Calculated properties

According to DFT (PBE), the (100) facet of rubidium trisulfide (Rb$_{2}$S$_{3}$) (space group Cmc2$_{1}$, No. 36) (3.8 Å slab) has a calculated smallest direct gap of 1.624 eV.
According to revPBE, a (100) film of Ga2PAs (about 8 Å thick ({11-20} on the underlying hexagonal axes)) has a calculated smallest direct gap of 1.863 eV.
According to DFT-LDA, Ge$_{2}$N$_{2}$O (space group Cmc2$_{1}$, No. 36) has a calculated smallest direct gap of 2.922 eV.
According to hybrid DFT (HSE06), I-Cu2WS4 (space group I-42m) has a calculated smallest direct gap of 2.568 eV.